Computed values

1. gallium phosphide, nearest-neighbor O_P–Mg_Ga pair, charge -2, Cs symmetry, atom: the defect's Mg, with 1 O, 3 P and 1 Ga as neighbours: DFT-r2SCAN ωE (stiffest axis, all other atoms clamped) 342 cm⁻¹, Einstein wavenumber along the intermediate principal axis (all other atoms fixed) 251 cm⁻¹, Einstein wavenumber along the softest principal axis (all other atoms fixed) 210 cm⁻¹
2. Ga atom dissolved interstitially in amorphous WSi2, initially placed in the largest voids and relaxed, averaged over sites: PBEsol on r²SCAN geometries (remark: not checked against measurements; a learned potential made the glass) E_sol (ref. bulk Ga) 0.44 eV
3. vacant As site near the interface of Al2O3 with As-terminated GaAs(001), 9.4 Å into the GaAs from interface 1, the upper As-terminated (001) face of GaAs against Al2O3, at a site bonded to 4 Ga: DFT-HSE06 (remark: one site in one model; shallow levels aren't counted; the defect moves or rebonds away from this site) equilibrium trap charge state with the Fermi level at Ev of GaAs 1 e, stable charge state for the Fermi level at the GaAs conduction band minimum -3 e
4. amorphous gallium zinc oxide with an atomic Ga:Zn ratio of 2:1, O atom (bonded to 1 Ga and 3 Zn; 3.35 Å from the defect) at interstitial H (charge -1; as H on metal; nearest metals Ga at 1.6 Å, Zn at 2.5 Å, Zn at 3.0 Å, Zn at 3.1 Å and Zn at 3.2 Å): LAK on r²SCAN geometries (remark: such values missed their lab check; a learned potential made the glass; usually not the lowest form at this charge) C_Q(¹⁷O) 2.32 MHz
5. clean Cu(111) surface, band of the Mo-O stretch of O bonded to Mo (one mode per cell) at the reacting site after the step MoOCl4 → MoOCl3* + Cl*, simulation cell of 0.9 nm²: DFT-PBEsol (remark: such values missed their lab check in r2SCAN+rVV10; the product may have lower forms) harmonic wavenumber 988 cm⁻¹
6. single Ga adatom on the Al(100) surface: r²SCAN+rVV10 (remark: this method missed its lab check on barriers) Ea for hopping along the fast-diffusion direction 0.516 eV, E_exch, barrier for swapping with a top-layer atom 0.367 eV
7. SiH(NMe2)3 adsorbed on 4H-SiC(0001), with one H on each top Si atom, intact molecule, surface coverage 1.02 nm^-2: RPBE-D3//r²SCAN+rVV10 (remark: not checked against measurements) adsorption energy E_ads (negative = exothermic) -0.50 eV
8. amorphous In-Ga-Zn-O (In:Ga:Zn = 3:2:1), Ga atom (bonded to 4 O; 3.87 Å from the defect) at an O vacancy (charge 0; the missing O was bonded to 1 In, 1 Ga and 1 Zn; nearest metals In at 1.8 Å, Ga at 2.5 Å, Zn at 2.6 Å, Zn at 2.7 Å and In at 3.3 Å): DFT-r2SCAN (remark: not checked against measurements; a learned potential made the glass; it may ionize in a larger cell; with the core hole its sign may differ) Ga 1s binding energy shift in the initial-state approximation, relative to the Ga mean in the pristine film -0.08 eV, Ga 1s BE shift (initial state only, same atom, defective minus pristine) -0.03 eV